[r²SCAN] amorphous InGaZnO4 (cooled at 270 K/ps), In atom (neighbours O at 2.17, 2.17, 2.17, 2.26, 2.28 and 2.32 Å; nearest metal Zn at 3.19 Å), defect-free, quenched sample 8 (remark: not checked against measurements; a learned potential made the glass): In 1s BE shift (initial state only) vs. mean In BE of the defect-free film = -0.01 eV